DFT results

## Hf$_6$NiSi$_2$ (space group P-62m)
r2SCAN results
solar absorptivity of a planar surface: 44 %
−ε′/ε″ (633 nm): 0.03
reflectance at 633 nm: 56 %

## Zr$_4$CoP (space group P4/mcc)
r2SCAN+rVV10 results
solar absorptivity of a planar surface: 40 %
−ε′/ε″ (633 nm): 0.03
reflectance at 633 nm: 55 %

## Pt$_2$GaAl$_3$ (space group Immm)
r2SCAN+rVV10 results
solar absorptivity of a planar surface: 38 %
mean absorption cross section per unit volume of a small sphere in water at wavelengths from 400 to 700 nm: 23.3 μm² per μm³

## Mg$_6$Ti$_2$SiC (space group P3m1)
r2SCAN results
solar absorptivity of a planar surface: 24 %
−ε′/ε″ (532 nm): 1.44
reflectance at 532 nm: 78 %
luminous transmittance in daylight (10 nm film): 19 %
reflectance difference between polarizations at 532 nm: 3 points

## Sr$_2$Ca$_2$Pd (space group P4/mmm)
r2SCAN results
solar absorptivity of a planar surface: 33 %
−ε′/ε″ (633 nm): 1.17
reflectance at 633 nm: 67 %
luminous transmittance in daylight (10 nm film): 56 %
reflectance difference between polarizations at 633 nm: 2 points
imaginary part of the interband dielectric function averaged over 800–2500 nm: 30.9

## MgGaGe (space group P4/nmm)
r2SCAN results
solar absorptivity of a planar surface: 31 %
−ε′/ε″ (555 nm): 0.25
reflectance at 555 nm: 66 %
luminous transmittance in daylight (10 nm film): 14 %
reflectance difference between polarizations at 555 nm: 8 points
second-highest principal plasma energy divided by the highest: 1

## SrBi$_3$ (space group Pm-3m)
r2SCAN results
solar absorptivity of a planar surface: 23 %
−ε′/ε″ (633 nm): 1.30
reflectance at 633 nm: 78 %
luminous transmittance T$_{lum}$ at a film thickness of 10 nm: 24 %

## CaY$_2$Ga$_6$ (space group P6/mmm)
r2SCAN results
solar absorptivity of a planar surface: 50 %
−ε′/ε″ (555 nm): 0.00
reflectance at 555 nm: 46 %
luminous transmittance in daylight (10 nm film): 33 %
reflectance difference between polarizations at 555 nm: 12 points
second-highest principal plasma energy divided by the highest: 0.99

## CuHg$_2$Se (space group R-3m)
r2SCAN+rVV10 results
solar absorptivity of a planar surface: 47 %
−ε′/ε″ (633 nm): 0.47
reflectance at 633 nm: 33 %

## Au3InSb2 (space group P-62m)
r2SCAN+rVV10 results
solar absorptivity of a planar surface: 25 %
−ε′/ε″ (633 nm): 0.56
reflectance at 633 nm: 69 %
luminous transmittance in daylight (10 nm film): 18 %
reflectance difference between polarizations at 633 nm: 6 points
imaginary part of the interband dielectric function averaged over 800–2500 nm: 69.5

## CaAu$_6$Ge$_2$ (space group P4/mmm)
r2SCAN results
solar absorptivity of a planar surface: 35 %
−ε′/ε″ (633 nm): 0.37
reflectance at 633 nm: 63 %
luminous transmittance in daylight (10 nm film): 26 %
reflectance difference between polarizations at 633 nm: 15 points
second-highest principal plasma energy divided by the highest: 1

## LiCaSn$_4$ (space group P4/mmm)
r2SCAN results
solar absorptivity of a planar surface: 19 %
luminous transmittance in daylight (10 nm film): 19 %